First-principles data

Within r²SCAN+rVV10, RbKZn₂P₂ (P3̄m1, #164) is found to have an in-plane (ab) hole effective mass of 0.31 m0 and a m*h,∥c of 8.5 m0.

KNa₄BiO₅ (C2/m, #12) was studied in DFT-r2SCAN, where its mh at 3° to [001] equals 1.9 m0, its mh* (3° from a*) equals 8.4 m0 and its effective hole mass parallel to b equals 40 m0.

SrTaAsO₆ (P312, #149) was studied in DFT-r2SCAN, where its in-plane (ab) hole effective mass equals 12 m0 and its m*h,∥c equals 5.2 m0.

CaMg₃Ta₂N₆ (C2/m, #12) was studied in DFT-r2SCAN, where its hole effective mass along a direction 9° from [101] equals 0.36 m0, its mh at 23° to [001] equals 1.6 m0 and its effective hole mass parallel to b equals 1.8 m0.

Within DFT-r2SCAN, Ag₂AlSbS₄ (P1, #1) is found to have a hole effective mass along a direction 16° from [11̄1̄] of 0.77 m0, a mh* (18° from a*) of 1.3 m0 and a hole effective mass along a direction 9° from [011̄] of 2.4 m0.

C₆H₁₅BaO₁₃P₃ (P1̄, #2) was studied in r²SCAN+rVV10, where its a-axis hole effective mass equals 1.0 m0.

Within r²SCAN+rVV10, Cs₄LaPm₃Se₈ (R3̄m, #166) is found to have an in-plane (ab) hole effective mass of 0.62 m0 and a m*h,∥c of 3.5 m0.

CaIn2Se4 (Cmcm) was studied in r²SCAN+rVV10, where its a-axis hole effective mass equals 0.89 m0, its effective hole mass parallel to b equals 1.0 m0 and its m*h,∥c equals 1.3 m0.

K₂Pb₂Ge₂O₇ (P3̄, #147) was studied in DFT-r2SCAN, where its in-plane (ab) hole effective mass equals 6.8 m0 and its m*h,∥c equals 1.7 m0.

Within r²SCAN+U, Ba₃YFe₂O₉ (P3m1, #156) is found to have an in-plane (ab) hole effective mass of 5.7 m0.

Within r²SCAN+U, Li₃In₃CrCl₈ (C2/m, #12) is found to have a hole mass 2° off the a-axis of 3.0 m0, an effective hole mass parallel to b of 12 m0 and a hole effective mass at 2° from the normal to the ab plane of 26 m0.

Within r²SCAN+rVV10, RbKSnSe₂S (P1̄, #2) is found to have a hole mass 3° off the a-axis of 1.7 m0, a hole effective mass at 9° from the normal to the ab plane of 5.3 m0 and a hole effective mass at 2° from the normal to the ac plane of 18 m0.

Within r²SCAN+rVV10, TmI₃ (C2/m, #12) is found to have a hole effective mass at 19° from the normal to the ab plane of 0.68 m0, a hole mass 19° off the a-axis of 1.7 m0 and an effective hole mass parallel to b of 3.4 m0.

LiCaBiF₆ (P3̄1c, #163) was studied in DFT-r2SCAN, where its in-plane (ab) hole effective mass equals 2.8 m0 and its m*h,∥c equals 1.6 m0.

C₆H₁₂PON₃ (R3m, #160) was studied in r²SCAN+rVV10, where its in-plane (ab) hole effective mass equals 2.3 m0 and its m*h,∥c equals 3.4 m0.

Within r²SCAN+U+rVV10, Tl2CoBr4 (P21/m) is found to have a mh* (18° from a*) of 1.3 m0, an effective hole mass parallel to b of 4.7 m0 and a mh at 18° to [001] of 5.1 m0.